First-principles data

Crystal	Case	Method	Remark	Equilibrium trap charge state with EF at Ev of a-In2O3 [e]	Stable defect charge for the Fermi level at the bottom of the conduction band of amorphous In2O3 [e]
Si on In's site with added H near the interface of amorphous HfO2 on amorphous In2O3	3.1 Å into the amorphous In2O3 from interface 1	HSE06	one site in one model; shallow levels aren't counted; includes a wider rearrangement of the stack	4	2